{"compound": "ZnWF6", "space_group": "R-3", "method": "WC", "D(E) averaged from about 0.4 eV below to about 0.4 eV above E_F [states/eV per atom]": 0.991}